Compound; Case; Functional; Remark; Result
a 4-layer stack of MoS2 in AbA BcB CaC AbA stacking; sites lettered from the bottom, anions in capitals, doped by two symmetric gates, carriers at 300 K, atoms held fixed; rev-vdW-DF2; not checked against measurements; "fraction of carriers in layer 1 from the bottom at an electron density of 0.3×10¹³ cm⁻² 0.34; fraction of carriers in layer 2 from the bottom at an electron density of 0.3×10¹³ cm⁻² 0.40; fraction of carriers in layer 3 from the bottom at an electron density of 0.3×10¹³ cm⁻² 0.21; fraction of carriers in layer 4 from the bottom at an electron density of 0.3×10¹³ cm⁻² 0.05; fraction of carriers in layer 1 from the bottom at an electron density of 1×10¹³ cm⁻² 0.33; fraction of carriers in layer 2 from the bottom at an electron density of 1×10¹³ cm⁻² 0.37"
second intermediate in the aqueous cleavage of the Ge-N bond of Ge(OH)3-NHGe(OH)3 (a cluster model of the oxidised surface of a nitride of Ge) by H2O2 (keeping its O-O bond); "3 further explicit waters, etchant at 1 mol/L, associative path; at this point: adduct"; ωB97M-V/SMD//B3LYP-D4; -; "Wiberg bond index of the Ge–N bond to the leaving group 0.44; q_IAO(central Ge) 1.70 e; IAO partial charge of the leaving nitrogen atom -0.89 e"